Calculated properties

[r2SCAN+rVV10//rev-vdW-DF2] Hf(MeCp)2(NH2) adsorbed on Hf/N-terminated HfN(100) (remark: the same calculation in rev-vdW-DF2 missed its lab check): formation energy (against Hf(s), CH4(g), NH3(g) and H2(g)) = 9.32 eV
[optB88-vdW//rev-vdW-DF2] OH adsorbed on the Mo(321) surface with 1.8 preadsorbed acetylacetonate ligands per nm², 1.67 nm² cell, acac: acetylacetonate (remark: the same calculation in rev-vdW-DF2 missed its lab check on clean surfaces; the layer has a lower arrangement that the search missed): formation energy (against H2O(g) and H2(g)) = -1.85 eV
[optB86b-vdW on r2SCAN geometries] NbSi2 (P6222), neutral Nb vacancy (remark: not checked against measurements): formation energy (against bulk Nb) = 3.65 eV
[r2SCAN+rVV10//rev-vdW-DF2] CHCHCHCHCHC adsorbed on Pt(111) (remark: the same calculation in rev-vdW-DF2 missed its lab check): formation energy (against CH4(g) and H2(g)) = 6.01 eV
[optB88-vdW//rev-vdW-DF2] atomic N adsorbed on Ir(100) (remark: the same calculation in rev-vdW-DF2 missed its lab check): formation energy (against NH3(g) and H2(g)) = 0.65 eV
[rev-vdW-DF2] Al/Ru-terminated RuAl(110) with adsorbed RuF2 (remark: this method missed its lab check): formation energy (against Ru(s), HF(g) and H2(g)) = -0.31 eV
[HSE06] N_O near the a-Al2O3/a-InGaZnO4 interface, 0.6 Å into the amorphous InGaZnO4 from interface 2, at a site bonded to 1 Al + 1 Ga + 1 In, Fermi level at the VBM of amorphous InGaZnO4, against N2 molecules and O2 molecules (remark: one site in one model; not checked against measurements): formation energy (charge 0) = 4.80 eV, formation energy (charge -1) = 7.06 eV
[optB88-vdW//rev-vdW-DF2] COOH adsorbed on Ru(10-15) precovered with 8.9 O per nm², 1.35 nm² cell (remark: the same calculation in rev-vdW-DF2 missed its lab check on clean surfaces; the search may have missed a lower arrangement of the layer): formation energy (against H2O(g), CH4(g) and H2(g)) = 1.40 eV, change in adsorption energy from the clean surface (positive if weaker) = 0.70 eV
[optB88-vdW//rev-vdW-DF2] Ni(CH3N(CH3)CH2C(CH3)O)(dmap) adsorbed on Al-terminated Ni2Al3(10-11), dmap: 1-dimethylamino-2-propoxide (remark: the same calculation in rev-vdW-DF2 missed its lab check; a bond is so stretched that an adsorbate may be little more than its pieces): formation energy (against Ni(s), CH4(g), H2O(g), NH3(g) and H2(g)) = 4.59 eV
[HSE06] chlorine interstitial (Cl_i) in amorphous In-Zn oxide with In:Zn = 1:1, averaged over sites, Fermi level at E_C, chemical potential from ½Cl2 (remark: a learned potential made the glass; not checked against measurements): formation energy (charge -1) = -0.38 eV
[optB88-vdW//rev-vdW-DF2] CH2CCHCC adsorbed on Al-terminated NiAl(100) (remark: the same calculation in rev-vdW-DF2 missed its lab check): formation energy (against CH4(g) and H2(g)) = 5.63 eV
[r2SCAN] an O vacancy near the interface of HfO2 on GaN(0001), 3.3 Å into the amorphous HfO2 from interface 1, the Ga face, (0001), of GaN against HfO2, at a site bonded to 4 Hf, Fermi level at the VBM of GaN, against O2 molecules (remark: one site in one model; the defect moves or rebonds away from this site; a lower structure may be missing; not checked against measurements): formation energy (charge +2) = -0.87 eV